Calculated properties

At the r²SCAN + one-dimensional multiphonon theory with HSE06 coupling level, a complex of a Si-on-C antisite defect and a C-site vacancy in 4H-carborundum in No. 186 (on the quasi-cubic site of C and the quasi-cubic site of C, net spin 0 μB at charge +2 and 1 μB at charge +1) (remark: from an extrapolated curve; other routes probably dominate; such values missed their lab check badly, and real capture can be far faster) shows a direct MPE electron capture cross section at 300 K (initial charge +2) of 1.7e-20 cm².
At the HSE06 + one-dimensional multiphonon theory level, Co on Ti's site in anatase TiO2 in I41/amd (net spin 3 μB at charge +2 and 2 μB at charge +1, in a metastable form at charge +1) (remark: the same atoms are lower as another defect; the spin is unsure; the carrier changes its orbital on the way; the host also self-traps holes; from an extrapolated curve; such values missed their lab check badly, and real capture can be far faster) shows a σ_p(T = 300 K) for direct multiphonon capture of a hole at a defect of charge +1 of 1.5e-15 cm², a σ_p(T = 150 K) for direct multiphonon capture of a hole at a defect of charge +1 of 1e-15 cm², a σ_p(T = 450 K) for direct multiphonon capture of a hole at a defect of charge +1 of 1.7e-15 cm², a hole capture coefficient C_p at 300 K by direct multiphonon capture, initial charge state +1 of 1.5e-08 cm³/s and a thermal activation energy of σ_p near 300 K, hole capture by the defect in charge state +1 of 0.01 eV.
At the HSE06 + one-dimensional multiphonon theory level, F on O's site next to a vacancy of O in α-Al2O3 in R-3c (net spin 1 μB at charge 0 and 0 μB at charge -1) (remark: such values missed their lab check badly, and real capture can be far faster) shows a direct MPE electron capture cross section at 300 K (initial charge 0) of 1.3e-15 cm², a direct MPE electron capture cross section at 150 K (initial charge 0) of 1.9e-15 cm², a direct MPE electron capture cross section at 450 K (initial charge 0) of 9.7e-16 cm², a C_n (300 K, direct multiphonon capture, defect charge q = 0 before capture) of 2.4e-08 cm³/s and an E_σ for electron capture near 300 K, initial charge state q = 0 of -0.02 eV.
At the r²SCAN + one-dimensional multiphonon theory with HSE06 coupling level, a complex of substitutional C and substitutional C in Si (elemental silicon) (net spin 0 μB at charge 0 and 1 μB at charge -1) (remark: the spin is unsure; may be a broken-symmetry spin state; the pair isn't bound at some charges; such values missed their lab check badly, and real capture can be far faster) shows a direct MPE electron capture cross section at 300 K (initial charge 0) of 5.5e-20 cm².
At the DD-r²SCAN + one-dimensional multiphonon theory with HSE06 coupling level, F on O's site next to a vacancy of In in bixbyite In2O3 in Ia-3 (on the In site with 6 O neighbours at a mean 2.19 Å, net spin 1 μB at charge -1 and 0 μB at charge -2) (remark: one charge is never the lowest (negative U); other routes probably dominate; such values missed their lab check badly, and real capture can be far faster) shows a direct MPE electron capture cross section at 300 K (initial charge -1) of 1.3e-18 cm².
According to r²SCAN + one-dimensional multiphonon theory with HSE06 coupling, Si on Hf's site in HfO2 in Pca21 (net spin 0 μB at charge 0 and 1 μB at charge -1, in a metastable form at charge 0) (remark: from an extrapolated curve; such values missed their lab check badly, and real capture can be far faster) has a direct MPE electron capture cross section at 300 K (initial charge 0) of 8e-17 cm².
At the HSE06 + one-dimensional multiphonon theory level, Si on C's site next to interstitial H in C in Fd-3m (net spin 1 μB at charge 0 and 0 μB at charge -1, in a metastable form at charge -1) (remark: the pair isn't bound at some charges; other routes probably dominate; such values missed their lab check badly, and real capture can be far faster) shows a direct MPE electron capture cross section at 300 K (initial charge 0) of 4.7e-23 cm², a direct MPE electron capture cross section at 150 K (initial charge 0) of 5.5e-23 cm², a direct MPE electron capture cross section at 450 K (initial charge 0) of 6.9e-23 cm², a C_n (300 K, direct multiphonon capture, defect charge q = 0 before capture) of 8e-16 cm³/s and an E_σ for electron capture near 300 K, initial charge state q = 0 of 0.01 eV.
At the DD-r²SCAN + one-dimensional multiphonon theory with HSE06 coupling level, the Rh interstitial in GaAs (gallium(III) arsenide) (net spin 2 μB at charge +1 and 1 μB at charge 0) (remark: from an extrapolated curve; other routes probably dominate; such values missed their lab check badly, and real capture can be far faster) shows a σ_p(T = 300 K) for direct multiphonon capture of a hole at a defect of charge 0 of 1.2e-19 cm².